DFT results

formula & system & theory & remark & result \\
\hline
the reaction SiH3Cl* → SiH3* + Cl* on Co/Si-terminated CoSi(100) precovered with 2.6 acac per nm² & 1.56 nm² cell, acac: acetylacetonate & rev-vdW-DF2 & not checked against measurements & reaction energy for separately adsorbed reactants and products -0.14 eV \\
the reaction Si3H8* → SiH3SiH2* + SiH3* on Si-terminated NiSi2(111) precovered with 8.7 Cl per nm² & 1.15 nm² cell & RPBE//rev-vdW-DF2 & not checked against measurements; the surface itself rearranges; the layer rearranges into a higher form than its reference, and a lower one may exist; an adsorbed state may be short-lived & reaction energy for separately adsorbed reactants and products 3.18 eV \\
reaction Al(CH3CH(CH2)CH3)2(hfac)* → Al(CH3CH(CH2)CH3)(hfac)* + CH3CH(CH2)CH3* on Al/Cu-terminated θ-CuAl2(101) & hfac: hexafluoroacetylacetonate & r2SCAN+rVV10//rev-vdW-DF2 & this method puts whole depositions too far uphill; the surface itself rearranges & reaction energy for separately adsorbed reactants and products -0.63 eV \\
the reaction Si2H6* → SiH3SiH2* + H* on Ni/Si-terminated NiSi(111) precovered with 8.6 CO per nm² & 1.16 nm² cell & rev-vdW-DF2 & not checked against measurements; the surface itself rearranges; the layer rearranges into a higher form than its reference, and a lower one may exist & reaction energy for separately adsorbed reactants and products 0.09 eV \\
elementary step NH₃(ad) → NH₂(ad) + H(ad) on acac-modified Ru(101̄5) (ligand density 1.8 nm⁻²) & 1.69 nm² cell, acac: acetylacetonate & optB88-vdW//rev-vdW-DF2 & not checked against measurements & reaction energy for separately adsorbed reactants and products -0.24 eV \\
otherwise clean germanium (001)-(2×1) surface & reaction AsH2* → AsH* + H* (decomposition of an adsorbed fragment; the group's H moves to a surface Ge atom that is bonded to its site, and its As atom bonds to a surface Ge atom that is bonded to its site) at neighbouring atoms of two dimers in one row (Ge-AsH2 and Ge-H), 2.56 nm² simulation cell & r2SCAN+rVV10 & not checked against measurements & net energy change on reaction, ΔE -0.22 eV; ΔE to the best-site product found -0.73 eV \\
AlF* + H* → Al* + HF* on Al/Ru-terminated RuAl(110) & - & rev-vdW-DF2 & this method puts whole depositions too far uphill & reaction energy for separately adsorbed reactants and products 2.31 eV \\
HCOOH* → HCOO* + H* on Ir(111) at a MeCp precoverage of 1.9 nm⁻² & periodic surface cell of 1.61 square nanometres & RPBE//rev-vdW-DF2 & not checked against measurements & reaction energy for separately adsorbed reactants and products -0.47 eV \\
(2×1) Si₀.₅Ge₀.₅(100) with one hydrogen atom chemisorbed on each atom of the surface dimers & etch step H(g) → H (on the site's neighbour Ge), with the surface's Ge-Ge parted (the first reaction of H• near the Ge-Ge back bond of (*Ge)(*Si)(*SiH)GeH), near the site: one Ge that starts bonded to Si at 2.38, Ge at 2.44, Ge at 2.44 and Ge at 2.46 Å, 1.22 nm² cell & rev-vdW-DF2//r2SCAN+rVV10 & not checked against measurements; one random arrangement of the alloy & energy of the product state with respect to the non-interacting reactants -1.18 eV \\
adsorbed CH₂C(CH₂)N → adsorbed CH₂C(CH)N + adsorbed H on η2-CuAl(001) with Al/Cu termination, lattice axes labelled so that b < c < a & - & RPBE//rev-vdW-DF2 & not checked against measurements; the surface itself rearranges & reaction energy for separately adsorbed reactants and products 1.22 eV \\
splitting of surface-bound N₂H₄ into 2 surface-bound NH₂ fragments on molybdenum(110) with a pre-existing iodine coverage of 6.2 atoms per nm² & periodic surface cell of 1.12 square nanometres & r2SCAN+rVV10//rev-vdW-DF2 & not checked against measurements & reaction energy for separately adsorbed reactants and products -2.55 eV \\
SiH₃Cl* → SiH₂Cl* + H* on Si-terminated Mo₃Si(110) with 8.9 Si/nm² preadsorbed & periodic surface cell of 1.35 square nanometres & optB88-vdW//rev-vdW-DF2 & not checked against measurements & reaction energy for separately adsorbed reactants and products -0.73 eV \\
SiHCl₃* → SiHCl₂* + Cl* elementary reaction on Si-terminated ZrSi₂ ((021) facet, axes c < a < b) & - & rev-vdW-DF2 & not checked against measurements & reaction energy for separately adsorbed reactants and products -1.59 eV \\
cleavage of adsorbed SiH₂I₂ to adsorbed SiH₂I plus adsorbed I on Ni-terminated δ-Ni₂Si(100) (b < a < c) precovered to 22.9 Ni per nm² & periodic surface cell of 1.05 square nanometres & RPBE//rev-vdW-DF2 & not checked against measurements; it may split as it lands; an adsorbed state may be short-lived & reaction energy for separately adsorbed reactants and products -2.31 eV \\
reaction Si2H6* → SiH3SiH2* + H* on Si-terminated IrSi(011) (axes b < a < c) precovered with 2.5 CH2CHCH2 per nm² & periodic surface cell of 1.57 square nanometres & r2SCAN+rVV10//rev-vdW-DF2 & not checked against measurements; it may split as it lands & reaction energy for separately adsorbed reactants and products -2.32 eV \\
non-crystalline ZnSnO₃ & reaction Zn-O + NH3 → Zn-NH2 + H-O of one molecule with one Zn-O bond, at one 1.96 Å bond picked for a low product, with the attacked Zn bonded to 4 O, and the leaving O to 3 Zn and 1 Sn at angles of 98°, 109° and 148° to the bond & rev-vdW-DF2 on r2SCAN+rVV10 geometries & the same calculation in r2SCAN+rVV10 missed its lab check on reaction energies; a learned potential made the glass; other bonds change too; the search is unsure in glasses with a metal; the attacked bond doesn't fully break; includes a lasting rearrangement of the glass & net reaction energy E_rxn (reference: molecule in vacuum and empty glass matrix, negative values favorable) 0.24 eV \\